Ni3In2 in P-3m1 was studied in DFT-PBEsol (remark: without LO-TO splitting), where its highest-frequency Γ mode without LO–TO splitting equals 237 cm-1.
Within DFT-PBEsol, Cu2InSn in Pmc21 (remark: without LO-TO splitting) is found to have a highest-frequency Γ mode without LO–TO splitting of 205 cm-1.